Calculated properties

Compound	System	Theory	Remark	Result
1.5% biaxially compressed SiO2/Si(001)	Si vacancy (charge -1; spin moment 1 μB; 2.1 Å into the Si from the interface; nearest its centre are Si at 1.5 Å, Si at 2.1 Å and Si at 2.1 Å) in a stack	PBEsol on HSE06 geometries	atoms' shifts narrowly missed their lab check; one small model of the interface	initial-state Si 2p core-level shift (CLS) in binding energy due to the defect for a single atom at 4.0 Å from its centre (3rd highest in value of 3 inequivalent sites there) -0.44 eV; defect-induced Si 2p core-level binding energy shift (initial-state approximation, single atom at 4.0 Å from the defect centre, 2nd highest in value of 3 groups there) -0.24 eV; defect-induced Si 2p core-level binding energy shift (initial-state approximation, single atom at 4.0 Å from the defect centre, highest-valued of 3 groups there) -0.17 eV; defect-induced initial-state Si 2p CLS of a single atom at 4.1 Å from the centre of the defect -0.45 eV
HfO2/SiO2 on Si0.75Ge0.25(001) strained to Si	Si dangling bond (backed by two Si and one Ge) with added Cl (charge 0; 0.5 Å into the amorphous SiO2 from the Si0.75Ge0.25/SiO2 interface at the channel's upper face; nearest its centre are Cl at 1.0 Å, Si at 1.0 Å and Si at 2.9 Å) in a stack	PBEsol on HSE06 geometries	atoms' shifts narrowly missed their lab check; one small model of the interface; the alloy is an ordered stand-in	defect-induced initial-state Si 2p CLS of a single atom at 1.0 Å from the centre of the defect 0.69 eV; defect-induced ΔE_B(Si 2p) (initial state, averaged over 2 atoms 2.9 Å from the defect center) -0.01 eV; defect-induced initial-state Ge 2p CLS of a single atom at 3.0 Å from the centre of the defect 0.01 eV; defect-induced initial-state O 1s CLS of a single atom at 3.4 Å from the centre of the defect 0.02 eV; defect-induced initial-state Si 2p CLS of a single atom at 3.9 Å from the centre of the defect 0.03 eV; defect-induced initial-state O 1s CLS of a single atom at 3.9 Å from the centre of the defect -0.02 eV
nitrided SiO2 layer on the basal faces of 4H-SiC	Si dangling bond (backed by three C) with added F (charge 0; at the interface at the Si face (0001) of 4H-SiC; nearest its centre are F at 0.8 Å, Si at 0.8 Å and C at 2.2 Å) in a stack	PBEsol on HSE06 geometries	atoms' shifts narrowly missed their lab check; one small model of the interface	defect-induced initial-state Si 2p CLS of a single atom at 0.8 Å from the centre of the defect 0.66 eV; defect-induced initial-state C 1s CLS of a single atom at 2.2 Å from the centre of the defect 0.01 eV; defect-induced ΔE_B(C 1s) (initial state, averaged over 2 atoms 2.3 Å from the defect center) 0.04 eV; defect-induced initial-state N 1s CLS of a single atom at 3.0 Å from the centre of the defect -0.07 eV; defect-induced ΔE_B(Si 2p) (initial state, averaged over 6 atoms 3.2 Å from the defect center) 0.02 eV; defect-induced ΔE_B(O 1s) (initial state, averaged over 2 atoms 3.2 Å from the defect center) -0.03 eV